[PBEsol] ZrTi2N3 (P-3m1), -3% biaxial strain in the (10-10) plane: lattice constant c = 7.266 Å, density = 6.499 g/cm³, mean distance to the nearest neighbour = 2.106 Å, shortest distance from N to its first shell of neighbours = 2.086 Å, longest distance from N to its first shell of neighbours = 2.226 Å, strain normal to the (10-10) plane = 2.185 %
[LDA] tetragonal Ge5SiN8 (I-4): mean electron effective mass = 0.28 electron masses